MACE-MPA-0 (machine-learned potential) gives Mg substituting for Ti in ramsdellite TiO2 [Pnma] (1 in 8) (remark: doubtful) a substitution energy E_sub of 4.6 eV.

DFT (PBEsol) predicts that the Hg(Zn) defect in Ni₆Zn₂N (nickel zinc nitride) [P4/mmm] (1 out of 8) has a substitution energy E_sub of 1.0 eV.

r²SCAN+rVV10 predicts that the Se(Br) defect (2-fold site) in KBr₃ (potassium bromide) [R-3m] (1 out of 24) has a substitution energy E_sub of 1.5 eV.

r²SCAN+rVV10 predicts that the Co(Si) defect (site 4 of 10) in ordered Sn₀.₁₂₅Ge₀.₂₅Si₀.₆₂₅ [P3m1] (1 out of 30) has a substitution energy E_sub of 1.8 eV.